Computed values

crystal; space group; theory; result
Cs4ReO5; I4; r2SCAN+rVV10; "effective mass of holes in the a–b plane 5.3 m_0; hole effective mass along c 24 m_0"
Sc6CP3; P21/c; DFT-r2SCAN; "free-carrier plasma frequency 1.90 eV; √⟨v_F²⟩ 2.02 ×10⁵ m/s; ρ0λ product 29.3 ×10⁻¹⁶ Ω m²; smallest intraband plasma frequency 1.64 eV; maximum plasma frequency 2.11 eV; ρ × λ (best axis) 24.1 ×10⁻¹⁶ Ω m²"